Computed values

DFT-r2SCAN gives monoclinic BaCuCrSe3 in #11 a mean electron mass of 2.90 m_e.
DFT-r2SCAN predicts that tetragonal Mn2FeNi9 in #123 has a site moments (Mn) of 3.55 μB and a site moments (Fe) of 3.16 μB.
DFT-r2SCAN predicts that orthorhombic V3Ru in #71 has an electrons per atom (filled shells, V 3d) of 3.9, a band centre from the Fermi level (filled shells, V 3d) of -1.84 eV, an electrons per atom (filled shells, Ru 4d) of 7.3 and a band centre from the Fermi level (filled shells, Ru 4d) of -3.39 eV.
DFT-HSE06 gives rhombohedral K4La3BiS8 in #166 a calculated band gap of 3.35 eV.